Simulation summary

Calculations on one impact of a neutral 25 eV Xe atom on clean W(110) (incident along the normal, on a line that passes 0.87 Å from W at the top and 0.84 Å from W 2.1 Å below the top, slab at 0 K, depths below the host's highest atom, negative above it) with r²SCAN molecular dynamics (remark: one trajectory, not a mean) yield a slab KE at t = 273.8 fs of 7.99 eV and a slab KE at t = 399.8 fs of 4.02 eV. With r²SCAN molecular dynamics, we obtain for one impact of a neutral 25 eV Ar atom on H/Si(111) with one H atop every surface Si atom (incident along the normal, aimed at a point 0.1 Å from the highest Si atom, on a line that passes 0.10 Å from H 1.5 Å above the top and 0.10 Å from Si at the top, slab at 0 K, depths below the host's highest atom, negative above it) (remark: one trajectory, not a mean) a slab KE at t = 35.1 fs of 6.47 eV, a slab KE at t = 46.7 fs of 12.00 eV, a slab KE at t = 112.8 fs of 4.30 eV, a slab KE at t = 195.2 fs of 3.03 eV, a slab KE at t = 273.1 fs of 2.24 eV and a slab KE at t = 308.8 fs of 2.04 eV. With r²SCAN molecular dynamics, we obtain for one impact of a neutral 50 eV Ar atom on O/Mo(110) (2×1), θ = 0.5 ML, threefold-hollow adsorption (incident at 30° from the normal, on a line that passes 0.18 Å from Mo at the top and 1.82 Å from O 1.1 Å above the top, slab at 0 K, depths below the host's highest atom, negative above it) (remark: one trajectory, not a mean) a slab KE at t = 0.8 fs of 0.00 eV, a slab KE at t = 5 fs of 0.00 eV, a slab KE at t = 9.2 fs of 0.00 eV, a slab KE at t = 13.4 fs of 0.00 eV, a slab KE at t = 17.6 fs of 0.02 eV and a slab KE at t = 22.8 fs of 2.13 eV. Calculations on one impact of a neutral 25 eV Xe atom on adsorbate-free TiN(100) (incident along the normal, aimed at a point 0.1 Å from the highest Ti atom, on a line that passes 0.10 Å from Ti 0.2 Å below the top and 0.10 Å from N 2.2 Å below the top, slab at 0 K, depths below the host's highest atom, negative above it) with r²SCAN molecular dynamics (remark: one trajectory, not a mean) yield a slab KE at t = 1.3 fs of 0.00 eV, a slab KE at t = 11.6 fs of 0.00 eV, a slab KE at t = 22.3 fs of 0.00 eV, a slab KE at t = 33 fs of 0.01 eV, a slab KE at t = 44.1 fs of 0.38 eV and a slab KE at t = 51.8 fs of 4.11 eV. With r²SCAN molecular dynamics, we obtain for one impact of a neutral 25 eV Ar atom on β-Si3N4(0001) with 6.0 NH2 and 6.0 NH per nm² and a NH2-for-F exchange density of 6.0 nm⁻² (incident along the normal, on a line that passes 0.14 Å from H 0.7 Å above the top and 0.53 Å from N 0.2 Å below the top, slab at 0 K, depths below the host's highest atom, negative above it) (remark: the total energy wasn't well conserved; one trajectory, not a mean) a slab KE at t = 43.9 fs of 7.66 eV, a slab KE at t = 73.1 fs of 5.76 eV, a slab KE at t = 114.6 fs of 7.87 eV, a slab KE at t = 144.5 fs of 6.79 eV, a slab KE at t = 158.2 fs of 5.78 eV and a slab KE at t = 185.9 fs of 6.42 eV. Calculations on one impact of a neutral 25 eV Ar atom on aminated monoclinic HfO2(001) with 3.8 bridging NH2 and 3.8 bridging OH per nm² (incident along the normal, aimed at a point 0.1 Å from the highest Hf atom, on a line that passes 1.90 Å from H 1.2 Å above the top and 1.82 Å from N 0.4 Å above the top, slab at 0 K, depths below the host's highest atom, negative above it) with r²SCAN molecular dynamics (remark: one trajectory, not a mean) yield a slab KE at t = 37.6 fs of 8.50 eV, a slab KE at t = 46.6 fs of 9.11 eV, a slab KE at t = 55.6 fs of 7.34 eV, a slab KE at t = 64.6 fs of 5.93 eV, a slab KE at t = 73.6 fs of 4.85 eV and a slab KE at t = 82 fs of 4.55 eV. With r²SCAN molecular dynamics, we obtain for one impact of a neutral 25 eV Ar atom on WSe2 in the monolayer limit (incident along the normal, on a line that passes 0.51 Å from Se at the top and 1.48 Å from W 1.7 Å below the top, slab at 0 K, depths below the host's highest atom, negative above it) (remark: one trajectory, not a mean) a slab KE at t = 1.2 fs of 0.00 eV, a slab KE at t = 7.1 fs of 0.00 eV, a slab KE at t = 13 fs of 0.00 eV, a slab KE at t = 19.3 fs of 0.18 eV, a slab KE at t = 27.1 fs of 4.74 eV and a slab KE at t = 28.8 fs of 7.03 eV. Calculations on one impact of a neutral 15 eV Ar atom on adsorbate-free MgO(100) (incident along the normal, aimed at a point 0.1 Å from the middle of the widest gap between the top atoms, on a line that passes 1.40 Å from O at the top and 1.45 Å from Mg at the top, slab at 0 K, depths below the host's highest atom, negative above it) with r²SCAN molecular dynamics (remark: the total energy wasn't well conserved; one trajectory, not a mean) yield a slab KE at t = 1.3 fs of 0.00 eV, a slab KE at t = 8.9 fs of 0.00 eV, a slab KE at t = 16.6 fs of 0.00 eV, a slab KE at t = 24.4 fs of 0.06 eV, a slab KE at t = 33.3 fs of 1.30 eV and a slab KE at t = 35.6 fs of 2.19 eV.